[r2SCAN] YCd (Pm-3m), on the lattice of YZn (remark: doubtful: the average over energy may be far from the value at the Fermi level itself, and can even change the other way): density of states within about 0.2 eV of the Fermi level = 0.926 states/eV per atom
[r2SCAN] CaLaV2O6 (P21): largest spin moment on one atom = 1.490 μB
[PBEsol] ZnCuO₂ (P3m1, trigonal): density = 5.795 g/cm³, mean distance to the nearest neighbour = 1.941 Å, lattice constant a = 3.183 Å, lattice constant c = 5.254 Å, mean distance from the Cu site to its 4 nearest neighbours = 1.953 Å
[r2SCAN] Ni₂CoSi₆ (Immm, orthorhombic): density of states within about 0.2 eV of the Fermi level = 0.126 states/eV per atom
[r2SCAN] AlGa₂As₃ (Cm, monoclinic), 44% unlike-species pairs, Cm ordering (remark: doubtful: it includes the strain energy of another functional's geometry): formation energy = -0.51 eV/atom
[PET-OMAD-S (machine-learned potential)] ZrTa3Nb4N8 (P3m1), -0.75% biaxial strain in the (0001) plane: energy relative to the unstrained cell = 2.114 meV/atom, mean in-plane stress, positive in tension = -4.333 GPa
[PBEsol] TlPd₅Se (P4/mmm, tetragonal), keeping the Pd₅CaSe lattice: lowest optical phonon at the zone centre (negative if imaginary) = 83.35 cm⁻¹
[PBEsol] Ti₂CaSrO₆ (I4̄2m, tetragonal), under biaxial strain of +1.6% in the (001) plane: strain normal to the (001) plane = -1.008 %